| formula | case | theory | remark | quadrupole coupling C_Q of ¹⁷O [MHz] |
|---|---|---|---|---|
| amorphous InGaZnO4 | O atom (bonded to 1 In, 1 Ga and 2 Zn; 3.34 Å from the defect) at an O vacancy holding one H (charge +1; as H on metal; the missing O was bonded to 1 In, 1 Ga and 1 Zn; nearest metals Ga at 1.7 Å, Zn at 2.1 Å, In at 2.3 Å, Zn at 2.8 Å and Zn at 3.0 Å) | LAK on r2SCAN geometries | such values missed their lab check; a learned potential made the glass; the sign means little, as η is near 1 | -3.24 |